First-principles data

At the PBEsol on HSE06 geometries level, a nickel-on-silicon substitution (NiSi) in 4H-silicon carbide (4H polytype, charge -2, spin 1, on the hexagonal site of Si, about C3v symmetry, nucleus: C with 3 Si at 1.82 to 1.83 Å and 1 Ni at 2.02 Å, 2.02 Å from the atom with the most spin, mean of 3 alike) shows an isotropic ¹³C hyperfine coupling a of 12.8 MHz, an axial ¹³C hyperfine coupling b (A∥ = a + 2b) of 6.82 MHz and a net spin on the atom (in its Voronoi cell) of 0.155 electrons.
At the DD-PBE0 on HSE06 geometries level, the carbon–nitrogen complex (CO–NO) in m-hafnia (charge 0, spin 1/2, on the O site with 4 Hf at a mean 2.20 Å and the O site with 3 Hf at a mean 2.08 Å, about C1 symmetry, nucleus: C with 1 N at 1.46 Å and 3 Hf at 2.14 to 2.31 Å, part of the defect and with the most spin) (remark: this charge is never the stable one) shows an isotropic ¹³C hyperfine coupling a of 56.0 MHz, an axial ¹³C hyperfine coupling b (A∥ = a + 2b) of 51.0 MHz and a net spin on the atom (in its Voronoi cell) of 0.589 electrons.